DFT results

Formula	Symmetry	Functional	Result
monoclinic Fe4OF7	P21	r2SCAN+U shifted to the HSE06 gap	theoretical E_onset − Eg 0.49 eV; direct absorption onset at α = 10 μm⁻¹ 3.05 eV; direct optical absorption coefficient α at λ = 589 nm 0.019 per μm; ideal solar conversion efficiency of a 0.5 micron thick PV cell without phonon-assisted absorption 5.1 %
monoclinic MgRhGa2	P21/c	r2SCAN	colour parameter L* 77; a* value 1; color parameter b* 1; chroma (C*ab) 2
tetragonal Ni3B	I-4	r2SCAN	interband contribution to ε2 at 3 eV 11; interband contribution to ε2 at 5 eV 7.6
orthorhombic ZnTi2O2(PO4)2	Fdd2	HSE06	theoretical direct gap Eg^dir 4.71 eV; theoretical Eg (with SOC) 4.71 eV
rhombohedral Cu3NbSe3S	R3m	r2SCAN	me* 1.20 m0
hexagonal TiCoGe	P-62m	r2SCAN	DOS at EF 0.33 per eV per atom
tetragonal PdAg5Au4	P4/mmm	r2SCAN	K0 130 GPa
hexagonal Sr5Rh19P12	P-62m	r2SCAN	orbital-resolved DOS at EF for Sr 4d (eV⁻¹ per Sr atom) 0.29; orbital-resolved DOS at EF for Rh 4d (eV⁻¹ per Rh atom) 0.78; orbital-resolved DOS at EF for P 3p (eV⁻¹ per P atom) 0.29
Ti12CuZn3	P4/mmm	r2SCAN	volume 16.0 Å³ per atom
Ca4PtAg3	P4/mmm	r2SCAN	average Bader volume of Ca 14.4 Å³; average Bader volume of Pt 32.6 Å³; average Bader volume of Ag 33.5 Å³
tetragonal FrRa2Nb3O10	P4/mmm	r2SCAN	nearest-neighbour Nb–O distance 1.75 Å; nearest-neighbour Ra–O distance 2.84 Å; nearest-neighbour Fr–O distance 3.25 Å
monoclinic CoPa2S6	P21/c	r2SCAN	energy above the convex hull 0.0 meV per atom; atomization energy per atom 5.41 eV atom⁻¹; calculated density 6.72 g/cm3; formation energy with SOC -1.512 eV atom⁻¹
tetragonal MgCo5Ga4	P4/mmm	r2SCAN	Vzz at the Mg nucleus 0.39 ×10²¹ V/m²; EFG asymmetry parameter η at the Mg site 0.83; magnitude of the Mg quadrupole coupling constant 1.88 MHz; highest Mg NQR frequency 0.510 MHz
tetragonal Ca2Sc4As3O2	I4/mmm	r2SCAN	volume-specific absorption cross-section σ_abs/V of a small sphere in H₂O (400–700 nm) 9.7 μm²/μm³; volume-specific absorption cross-section σ_abs/V of a small sphere in H₂O (700–1350 nm) 12 μm²/μm³
tetragonal LaCoRuSi2	I-4m2	r2SCAN	magnitude of the Co quadrupole coupling constant 21.9 MHz; highest Co NQR frequency 4.69 MHz; Vzz at the Ru nucleus 0.44 ×10²¹ V/m²; EFG asymmetry parameter η at the Ru site 0.00; magnitude of the Ru quadrupole coupling constant 4.89 MHz; highest Ru NQR frequency 1.47 MHz
monoclinic Rb2UBr4F2	C2/m	r2SCAN+U shifted to the HSE06 gap	refractive index in the long-wavelength limit 1.69; optical dielectric constant 2.84; refractive index at 589 nm 1.71; long-wavelength birefringence 0.103; birefringence Δn at 589 nm 0.116; Abbe value 37